{"formula": "HCHO* on PhEt-covered Mo(110) (1.7 PhEt nm⁻²)", "case": "1.75 nm² cell, PhEt: ethylbenzene", "xc": "RPBE//rev-vdW-DF2", "remark": "the same calculation in rev-vdW-DF2 missed its lab check on clean surfaces; the search may have missed a lower arrangement of the layer; the clean surface's cell may differ in width", "adsorption energy relative to that on the clean surface (positive = destabilized) [eV]": 0.15}